{"compound": "VCl₂⁺ formation from gas-phase VOCl₂ (e⁻ + VOCl₂ → VCl₂⁺ + O + 2e⁻)", "method": "ωB97M-V//ωB97X-D3(BJ)", "remark": "not checked against measurements; unsure, as CCSD(T) disagrees", "thermodynamic energy threshold E_thr at 0 K [eV]": 14.61}
{"compound": "gas-phase electron-impact dissociative ionization CF₂ClBr + e⁻ → Cl⁺ + CF₂Br + 2e⁻", "method": "PBE0-D3(BJ)//ωB97X-D3(BJ)", "thermodynamic energy threshold E_thr at 0 K [eV]": 16.32}
{"compound": "the gas-phase ion-pair formation e⁻ + MePO3H2 → CH3PO2OH⁺ (rearranged) + H⁻ + e⁻", "system": "parent molecule: methylphosphonic acid", "method": "ωB97M-V//ωB97X-D3(BJ)", "remark": "not checked against measurements", "thermodynamic energy threshold E_thr at 0 K [eV]": 11.81}
{"compound": "SnCl₂I⁺ formation from gas-phase SnCl₃I (e⁻ + SnCl₃I → SnCl₂I⁺ + Cl + 2e⁻)", "method": "CCSD(T)//ωB97X-D3(BJ)", "remark": "not checked against measurements", "thermodynamic energy threshold E_thr at 0 K [eV]": 11.76}
{"compound": "dissociative attachment process e + Te(SiH₃)Cl → Cl⁻ + Te(SiH₃) in the gas phase", "method": "CCSD(T)//ωB97X-D3(BJ)", "remark": "not checked against measurements", "thermodynamic energy threshold E_thr at 0 K [eV]": -1.05}
{"compound": "the gas-phase dissociative electron attachment e⁻ + GeH3 → GeH2 + H⁻", "method": "B2GP-PLYP-D3(BJ)//ωB97X-D3(BJ)", "remark": "not checked against measurements", "thermodynamic energy threshold E_thr at 0 K [eV]": 1.90}
{"compound": "the gas-phase dissociative ionization e⁻ + SeCl3 → SeCl2 + Cl⁺ + 2 e⁻", "method": "B2GP-PLYP-D3(BJ)//ωB97X-D3(BJ)", "remark": "not checked against measurements", "thermodynamic energy threshold E_thr at 0 K [eV]": 13.94}
{"compound": "reaction Rh(O)H₂(g) + e⁻ → Rh(O)H⁺(g) + H⁻(g) + e⁻", "method": "ωB97M-V//ωB97X-D3(BJ)", "remark": "not checked against measurements", "thermodynamic energy threshold E_thr at 0 K [eV]": 10.81}
{"compound": "gas-phase dissociative ionization e⁻ + SeMe2 → SeMe + CH3⁺ + 2 e⁻", "method": "ωB97M-V//ωB97X-D3(BJ)", "remark": "not checked against measurements", "thermodynamic energy threshold E_thr at 0 K [eV]": 12.33}
{"compound": "the gas-phase dissociative ionization e⁻ + B(SiH3)Cl2 → BCl2 + SiH3⁺ + 2 e⁻", "method": "PBE0-D3(BJ)//ωB97X-D3(BJ)", "remark": "not checked against measurements", "thermodynamic energy threshold E_thr at 0 K [eV]": 11.76}
{"compound": "the gas-phase ion-pair formation e⁻ + EtPO3H2 → PO(OH)2⁻ + C2H5⁺ + e⁻", "system": "parent molecule: ethylphosphonic acid", "method": "B2GP-PLYP-D3(BJ)//ωB97X-D3(BJ)", "remark": "not checked against measurements", "thermodynamic energy threshold E_thr at 0 K [eV]": 9.56}
{"compound": "gas-phase electron-impact dissociative ionization CF₃CH₂OCF₂CHF₂ + e⁻ → CF₃CH₂⁺ (rearranged) + CHF₂CF₂O + 2e⁻", "system": "parent molecule: 1,1,2,2-tetrafluoroethyl 2,2,2-trifluoroethyl ether", "method": "ωB97M-V//ωB97X-D3(BJ)", "thermodynamic energy threshold E_thr at 0 K [eV]": 12.79}
{"compound": "reaction SnH(NH₂)₂(g) + e⁻ → Sn(NH₂)₂⁺(g) + H⁻(g) + e⁻", "method": "r2SCAN-D4//ωB97X-D3(BJ)", "remark": "not checked against measurements", "thermodynamic energy threshold E_thr at 0 K [eV]": 8.80}
{"compound": "reaction CClBrI₂(g) + e⁻ → CBrI₂⁺(g) + Cl⁻(g) + e⁻", "method": "r2SCAN-D4//ωB97X-D3(BJ)", "remark": "not checked against measurements", "thermodynamic energy threshold E_thr at 0 K [eV]": 6.61}
{"compound": "reaction PH₂(NH₂)(g) + e⁻ → PH(NH₂)⁺(g) + H⁻(g) + e⁻", "method": "r2SCAN-D4//ωB97X-D3(BJ)", "remark": "not checked against measurements", "thermodynamic energy threshold E_thr at 0 K [eV]": 9.91}
{"compound": "the gas-phase ion-pair formation e⁻ + WOCl4(NHMe2) → WOCl4⁻ + HNMe2⁺ + e⁻", "method": "ωB97M-V//ωB97X-D3(BJ)", "remark": "not checked against measurements", "thermodynamic energy threshold E_thr at 0 K [eV]": 5.43}
{"compound": "CI₂⁺ formation from gas-phase COI₂ (e⁻ + COI₂ → CI₂⁺ + O + 2e⁻)", "method": "B2GP-PLYP-D3(BJ)//ωB97X-D3(BJ)", "remark": "not checked against measurements", "thermodynamic energy threshold E_thr at 0 K [eV]": 15.35}
{"compound": "gas-phase electron-impact dissociative ionization TeO₂Br + e⁻ → Br⁺ + TeO₂ + 2e⁻", "method": "CCSD(T)//ωB97X-D3(BJ)", "remark": "not checked against measurements", "thermodynamic energy threshold E_thr at 0 K [eV]": 12.24}
{"compound": "gas-phase ion-pair formation e⁻ + TeH(iPr) → Te(iPr)⁺ + H⁻ + e⁻", "method": "CCSD(T)//ωB97X-D3(BJ)", "remark": "not checked against measurements", "thermodynamic energy threshold E_thr at 0 K [eV]": 10.08}
{"compound": "gas-phase dissociative electron attachment e⁻ + AsH(NHMe)2 → As(NHMe)2⁻ + H", "method": "r2SCAN-D4//ωB97X-D3(BJ)", "remark": "not checked against measurements", "thermodynamic energy threshold E_thr at 0 K [eV]": 2.11}
{"compound": "the gas-phase ion-pair formation e⁻ + GaH2(NH2) → GaH(NH2)⁺ + H⁻ + e⁻", "method": "ωB97M-V//ωB97X-D3(BJ)", "remark": "not checked against measurements", "thermodynamic energy threshold E_thr at 0 K [eV]": 9.46}
{"compound": "gas-phase dissociative electron attachment e⁻ + P(iPr)Cl2 → P(iPr)Cl + Cl⁻", "method": "B2GP-PLYP-D3(BJ)//ωB97X-D3(BJ)", "remark": "not checked against measurements", "thermodynamic energy threshold E_thr at 0 K [eV]": -0.12}
{"compound": "dissociative electron attachment to gas-phase Ta(OH)₂ forming OH⁻ and Ta(OH)", "method": "ωB97M-V//ωB97X-D3(BJ)", "remark": "not checked against measurements; a ground state's spin is unsure", "thermodynamic energy threshold E_thr at 0 K [eV]": 4.16}
{"compound": "Cl⁻ + Ta(SiCl₃)Cl₃⁺ (rearranged) ion-pair channel of gas-phase Ta(SiCl₃)Cl₄ under electron impact", "method": "r2SCAN-D4//ωB97X-D3(BJ)", "remark": "not checked against measurements", "thermodynamic energy threshold E_thr at 0 K [eV]": 7.42}
{"compound": "gas-phase dissociative electron attachment e⁻ + SeH(OMe) → SeH⁻ + OCH3", "method": "ωB97M-V//ωB97X-D3(BJ)", "remark": "not checked against measurements", "thermodynamic energy threshold E_thr at 0 K [eV]": -0.01}
{"compound": "WBr₅⁺ formation from gas-phase WBr₆ (e⁻ + WBr₆ → WBr₅⁺ + Br + 2e⁻)", "method": "PBE0-D3(BJ)//ωB97X-D3(BJ)", "remark": "not checked against measurements", "thermodynamic energy threshold E_thr at 0 K [eV]": 9.67}
{"compound": "gas-phase dissociative electron attachment e⁻ + ZnCl(OtBu) → ZnCl⁻ + OtBu", "method": "r2SCAN-D4//ωB97X-D3(BJ)", "remark": "not checked against measurements", "thermodynamic energy threshold E_thr at 0 K [eV]": 1.43}
{"compound": "dissociative attachment process e + YCl₂Br → Br⁻ + YCl₂ in the gas phase", "method": "PBE0-D3(BJ)//ωB97X-D3(BJ)", "remark": "not checked against measurements", "thermodynamic energy threshold E_thr at 0 K [eV]": 1.34}
{"compound": "gas-phase dissociative ionization e⁻ + AlH(vinyl) → Al(vinyl)⁺ + H + 2 e⁻", "method": "ωB97M-V//ωB97X-D3(BJ)", "remark": "not checked against measurements", "thermodynamic energy threshold E_thr at 0 K [eV]": 9.63}
{"compound": "electron-impact ion-pair formation from gas-phase ZnCl₂(C₂H₄) producing ZnCl₂⁻ and C₂H₄⁺", "method": "r2SCAN-D4//ωB97X-D3(BJ)", "remark": "not checked against measurements", "thermodynamic energy threshold E_thr at 0 K [eV]": 9.33}
{"compound": "the gas-phase dissociative ionization e⁻ + W(CO)4(NH3) → W(CO)4⁺ + NH3 + 2 e⁻", "method": "r2SCAN-D4//ωB97X-D3(BJ)", "remark": "not checked against measurements", "thermodynamic energy threshold E_thr at 0 K [eV]": 9.92}
{"compound": "reaction CoHF₂(g) + e⁻ → CoHF⁺(g) + F⁻(g) + e⁻", "method": "B2GP-PLYP-D3(BJ)//ωB97X-D3(BJ)", "remark": "not checked against measurements; spin-contaminated", "thermodynamic energy threshold E_thr at 0 K [eV]": 10.70}